monoclinic Ba₂ZnCl₆ (space group P2₁/c) | HSE06 hybrid DFT | computed bandgap: 6.07 eV